* zinc-blende boron nitride, Zn(i), q = +2, n_def = 1 × 10²⁰ cm⁻³, no scattering by free carriers: PBEsol (partly with r²SCAN force constants) + T-matrix and Boltzmann transport (remark: the same calculation in r2SCAN missed its lab check on dopants that give free carriers; the defect's scattering is probably a little low; from a small supercell, whose images affect the defect strongly) average phonon-defect scattering rate at 3 THz due to force-constant changes only 0.25 ns⁻¹, average phonon-defect scattering rate at 4 THz due to force-constant changes only 0.81 ns⁻¹, average phonon-defect scattering rate at 6 THz due to force-constant changes only 4.4 ns⁻¹, average phonon-defect scattering rate at 8 THz due to force-constant changes only 17 ns⁻¹, average phonon-defect scattering rate at 12 THz due to force-constant changes only 140 ns⁻¹, average phonon-defect scattering rate at 16 THz due to force-constant changes only 190 ns⁻¹
* Mo(110) (clean surface), MoO2Cl2 adsorbed on a full inhibitor layer of butyl(dimethylamino)dimethylsilane (bound by SiMe2(nBu)(NMe2) → SiC8H20N* + ½ H2; 2.0 per nm²), simulation cell cross-section 1.54 nm²: rev-vdW-DF2//r²SCAN+rVV10 (remark: not checked against measurements; the adsorbed precursor is ionized, so this holds only at about one per cell) energy of molecular adsorption, with negative values meaning bound -0.98 eV
* OH adsorbed on amorphous InGaZnO4 with 6.9 OH per nm², coverage 0.86 per nm², intact: r²SCAN+rVV10 (remark: one small patch, and a learned potential made the glass; the surface is metastable, as it has a lower form) deformation energy of the substrate 2.67 eV, adsorbate deformation energy 0.00 eV, adsorbate-slab interaction energy, excluding deformation energies -4.26 eV, ΔE_c,nl on adsorption (nonlocal dispersion term) -0.23 eV, change in zero-point vibrational energy on adsorption 0.16 eV, ω_max of the adsorbate (harmonic) 3806 cm-1
* clean InP(110) surface, reaction AsH3(g) → AsH2* + H* (dissociative adsorption; AsH2 goes to the In atom and H to the P atom) at two bonded surface atoms (bare In and bare P), slab area 1.47 nm² per cell: rev-vdW-DF2//r²SCAN+rVV10 (remark: not checked against measurements) reactant adsorption energy (negative if bound) -0.53 eV, relative energy of the product (non-interacting reactants taken as zero) -0.91 eV
* In_Rh in RhAl(110) (Al/Rh-terminated, site depth 0.2 Å), In moves off-site on relaxation: RPBE on rescaled rev-vdW-DF2 geometries (remark: the same calculation in rev-vdW-DF2 missed its lab check on pure metals) In-on-Rh defect formation energy E_f (chemical potentials: gas-phase InH3 − 3/2 H2 for In, elemental solid for Rh) -0.69 eV, ΔE_seg (this site minus the equivalent site at 4.3 Å depth) -2.93 eV
* non-crystalline SiO2 with 4.1 surface OH groups per square nanometer, reaction O-H* + Ru(chd)(CO)3 → O-Ru(CO)3(chd·H)* (Ru(chd)(CO)3 = tricarbonyl(1,3-cyclohexadiene)ruthenium) at a full inhibitor layer of acetic acid (bound by AcOH + OH* → C2H3O2* + H2O; 3.4 per nm²), less one molecule per cell,, simulation cell cross-section 1.45 nm²: ωB97M-V//r²SCAN+rVV10 (remark: not checked against measurements; one patch of a glass that a learned potential made; the slab has a lower form) ΔE_r for forming the adsorbed products from the non-interacting reactants -0.04 eV
* zinc-blende-type Al0.75Sc0.25N alloyed with Y at a cation fraction of 4.17%, fully relaxed Al34Sc12Y2N48 supercell, one special quasi-random structure: r²SCAN (remark: not checked against measurements) a-axis lattice parameter 4.532 Å
* perovskite SrTiO3 with 4 Sr replaced by Ca in a supercell of 8 formula units, epitaxial (110) film, in-plane biaxial strain of -2%, single quasirandom supercell in space group Pm, a ≤ b in pseudocubic notation: r²SCAN+rVV10 (remark: not checked against measurements; the perovskite cell's tilts and polarity may come from its cation order; for one orientation of the dopants; the cell is polar, so this may be a frozen ferroelectric's response; omits the quantum motion that keeps real SrTiO3 non-polar; includes local shifts around the defects) P_ionic from formal oxidation states 23.7 μC/cm²